- RhCuZn2 in I4/mmm: r²SCAN hyperbolic bandwidth 0.00 eV, absorptive part ε_2 of the interband dielectric function averaged from 800 to 2500 nm 21
- SrNi2Ir in Pmmn: r²SCAN hyperbolic bandwidth 0.00 eV, absorptive part ε_2 of the interband dielectric function averaged from 800 to 2500 nm 34
- Mg2Ga6Al in Amm2: r²SCAN hyperbolic bandwidth 0.00 eV, absorptive part ε_2 of the interband dielectric function averaged from 800 to 2500 nm 136
- LaMg2PtIn in I4mm: r²SCAN hyperbolic bandwidth 0.00 eV, absorptive part ε_2 of the interband dielectric function averaged from 800 to 2500 nm 34
- BaAg2Al6 in P4/mmm: r²SCAN hyperbolic bandwidth 0.26 eV, absorptive part ε_2 of the interband dielectric function averaged from 800 to 2500 nm 49
- Zr2RhAu in P4/mmm: r²SCAN hyperbolic bandwidth 0.00 eV, absorptive part ε_2 of the interband dielectric function averaged from 800 to 2500 nm 60
- Y2Al3Si in Pmm2: r²SCAN hyperbolic bandwidth 0.00 eV, absorptive part ε_2 of the interband dielectric function averaged from 800 to 2500 nm 21
- Ta2Al4C5 in R-3m: r²SCAN hyperbolic bandwidth 0.97 eV, absorptive part ε_2 of the interband dielectric function averaged from 800 to 2500 nm 9.5